Computed values

With r²SCAN, we obtain for Ir-site Ru (12-fold site) in Ir₃Ge in I4/mcm (4.17% Ru doping) a density of states within about 0.4 eV of the Fermi level of 0.623 states/eV per atom.

Calculations on Te-site Bi in Cu₄MnTe₄ in I4̄2m (1 out of 16) with vdW-DF2 yield a density of states within about 0.4 eV of the Fermi level of 0.441 states/eV per atom, a spin polarisation near the Fermi level of 33.17 %, a net spin moment of the cell of 11.86 μB and a largest spin moment on one atom of 3.357 μB.

With HSE, we obtain for S-site Cl in Zr₂AgS₄ in Fd3̄m (1 out of 32) a density of states within about 0.4 eV of the Fermi level of 0.331 states/eV per atom.

Calculations on Ta2W3S5Se5 in Cm with r²SCAN+D3(BJ)-ATM yield a density of states within about 0.4 eV of the Fermi level of 0.223 states/eV per atom.

With AM05, we obtain for Zn substituting for Cu in RhCuSe4 in P2/m (1 in 4) a density of states within about 0.4 eV of the Fermi level of 0.326 states/eV per atom.

With r²SCAN-L, we obtain for Ba₃ZrTa₂O₉ in P4/mmm a density of states within about 0.4 eV of the Fermi level of 0.200 states/eV per atom.

Calculations on a neutral O interstitial in BaCuO2 in P3121 (36-atom cell) with r²SCAN yield a density of states within about 0.4 eV of the Fermi level of 0.410 states/eV per atom.

With r²SCAN, we obtain for Ge-site Sb in La₃GeS₂ in P3̄m1 (1 out of 4) a density of states within about 0.4 eV of the Fermi level of 0.416 states/eV per atom.

With r²SCAN+SOC, we obtain for a neutral Ni vacancy in Ir₃Ni in Pmmm (32-site supercell) a density of states within about 0.4 eV of the Fermi level of 1.090 states/eV per atom.

Calculations on a neutral P vacancy in La₂RuIrP₂O₂ in P4̄m2 (32-site supercell) with r²SCAN yield a density of states within about 0.4 eV of the Fermi level of 0.176 states/eV per atom.

Calculations on Ti substituting for Zr in CaZrCu2 in P4/mmm (1 in 8) with r²SCAN yield a density of states within about 0.4 eV of the Fermi level of 0.701 states/eV per atom, a spin polarisation near the Fermi level of 8.85 %, a net spin moment of the cell of 3.296 μB and a largest spin moment on one atom of 0.596 μB.

Calculations on La2Pd4As3Te in C222 with HSE yield a density of states within about 0.4 eV of the Fermi level of 0.373 states/eV per atom.

Calculations on a neutral Ir vacancy (next to 2 Fe, 8 Ir and 2 Pt) in FeIr₆Pt in P4/mmm (32-site supercell) with HISS yield a density of states within about 0.4 eV of the Fermi level of 0.601 states/eV per atom, a spin polarisation near the Fermi level of 2.79 % and a largest spin moment on one atom of 3.728 μB.

With GGA-PBEsol, we obtain for a neutral N vacancy (site 2 of 3) in Hf₅MoN₆ in P6̄m2 (48-site supercell) a density of states within about 0.4 eV of the Fermi level of 0.403 states/eV per atom.

Calculations on Pt-site Ir in PtSi₂ in Pnnm (1 out of 8) with r²SCAN+rVV10+SOC yield a density of states within about 0.4 eV of the Fermi level of 0.311 states/eV per atom.

Calculations on Au-site Ag in Pd₂NiAu in P4/mmm (12.5% Ag doping) with r²SCAN yield a density of states within about 0.4 eV of the Fermi level of 0.733 states/eV per atom, a spin polarisation near the Fermi level of -59.89 %, a net spin moment of the cell of 12.09 μB and a largest spin moment on one atom of 1.120 μB.